DFT results

formula & symmetry & functional & θD from elastic constants [K] \\
\hline
Sn2Si3Ge5 & Imm2, no. 44 & GFN1-xTB (tight binding) & 302.4 \\
AlGaAs2 & Pmn2_1, no. 31 & GFN1-xTB (tight binding) & 298.0 \\